{"compound": "intermetallic Dy3Pd2Ga9", "space_group": "#71", "method": "r2SCAN", "volume per atom [Å³ per atom]": 17.8}
{"compound": "C2H2BClF3N", "space_group": "#2", "method": "r2SCAN+rVV10", "electron effective mass for density of states calculations [m0]": 17, "conduction-band effective DOS at 300 K [cm⁻³]": 1.8e+21, "ΔE to next CB [eV]": 0.00, "hole eff. mass [m0]": 10, "density of states effective mass of holes [m0]": 10, "VB effective density of states at 300 K [cm⁻³]": 8.4e+20}
{"compound": "BaCoTe2O8", "space_group": "#12", "method": "r2SCAN+U", "electron effective mass for density of states calculations [m0]": 0.53, "conduction-band effective DOS at 300 K [cm⁻³]": 9.8e+18, "CB1–CB2 separation within the CBM spin channel [eV]": 1.19, "hole eff. mass [m0]": 31, "density of states effective mass of holes [m0]": 19, "VB effective density of states at 300 K [cm⁻³]": 2.1e+21}
{"compound": "intermetallic Hf4Ni2Al5", "space_group": "#10", "method": "r2SCAN", "Hf 5d partial density of states at the Fermi level per eV per Hf atom": 0.57, "Ni 3d partial density of states at the Fermi level per eV per Ni atom": 0.35, "Al 3p partial density of states at the Fermi level per eV per Al atom": 0.20}
{"compound": "PdSi2P3", "space_group": "#44", "method": "r2SCAN", "per-atom electron population of the occupied Pd(4d) states": 9.2, "palladium 4d band centre (filled states only, Fermi level at zero) [eV]": -3.43, "per-atom electron population of the occupied Si(3p) states": 2.4, "per-atom electron population of the occupied P(3p) states": 3.7, "phosphorus 3p band centre (filled states only, Fermi level at zero) [eV]": -4.50}
{"compound": "HfVCAs", "space_group": "P-3m1", "method": "r2SCAN", "interband ε_2 averaged over 800–2500 nm": 41}
{"compound": "TlMnF6 (thallium manganese fluoride)", "space_group": "#2", "method": "r2SCAN+U", "energy offset ΔE to the next same-spin valence band [eV]": 1.31}
{"compound": "YScMg6", "space_group": "P4/mmm", "method": "r2SCAN", "remark": "metallic, and in good metals electrons carry most of the heat", "bulk modulus divided by modulus of rigidity": 1.43, "speed of longitudinal sound waves [km/s]": 5.87, "shear wave velocity [km/s]": 3.53, "average sound velocity [km/s]": 3.90, "Debye characteristic temperature [K]": 406, "amorphous limit of the lattice thermal conductivity [W m⁻¹ K⁻¹]": 0.88}
{"compound": "SrPd4Al6", "space_group": "P-6m2", "method": "r2SCAN", "ρλ along the worst axis [×10⁻¹⁶ Ω m²]": 23.6}
{"compound": "intermetallic BaAg9In2", "space_group": "#166", "method": "r2SCAN", "unscreened Drude plasma energy [eV]": 4.36, "smallest principal Drude plasma energy ħω_p [eV]": 4.10, "lowest plasmon excitation energy [eV]": 8.36, "−ε′/ε″ (633 nm)": 1.5, "solar energy absorption of an opaque layer [%]": 25, "visible light transmittance of a 10 nm film [%]": 37}
{"compound": "CaAc2B10O19", "space_group": "C2", "method": "r2SCAN", "distance between the nearest boron and oxygen atoms [Å]": 1.33, "distance between the nearest actinium and oxygen atoms [Å]": 2.36, "distance between the nearest calcium and oxygen atoms [Å]": 2.38}
{"compound": "CoNb4Se8 (cobalt niobium selenide)", "space_group": "#194", "method": "HSE06", "theoretical bandgap [eV]": 0.00}
{"compound": "intermetallic CoPd8Zn2", "space_group": "#12", "method": "r2SCAN", "net magnetization [T]": 0.24, "P(E_F) [%]": -56}
{"compound": "BiP5 (bismuth phosphide)", "space_group": "#11", "method": "r2SCAN", "elastic constant C44 [GPa]": 34.6, "elastic constant C55 [GPa]": 27.3, "elastic constant C66 [GPa]": 34.2, "elastic constant C15 [GPa]": -7.9, "elastic constant C25 [GPa]": -5.3, "elastic constant C35 [GPa]": 5.1}
{"compound": "Y6RhP2S3", "space_group": "#12", "method": "r2SCAN", "mean Bader charge on yttrium atoms [e]": 1.79, "mean Bader charge on rhodium atoms [e]": -2.05, "mean Bader charge on phosphorus atoms [e]": -1.99, "mean Bader charge on sulfur atoms [e]": -1.57}
{"compound": "KInSb (potassium indium antimonide)", "space_group": "#12", "method": "r2SCAN + spin-orbit coupling", "spin-orbit-induced spin splitting in the valence band [meV]": 0.00, "α (VB spin splitting) [eV Å]": 0.00, "energy separation of the spin-split conduction bands [meV]": 0.00, "spin-splitting strength α in the conduction band [eV Å]": 0.00}